Computed values

[r2SCAN] a-InGaZnO4, O atom (bonded to 2 In and 2 Ga; 3.41 Å from the defect) at an O vacancy (charge 0; the missing O was bonded to 3 In and 1 Zn; nearest metals In at 1.5 Å, In at 2.0 Å, In at 2.4 Å, Zn at 2.5 Å and Zn at 3.1 Å) (remark: such values missed their lab check; a learned potential made the glass): quadrupole coupling C_Q of ¹⁷O = 2.46 MHz, field-gradient asymmetry η = 0.40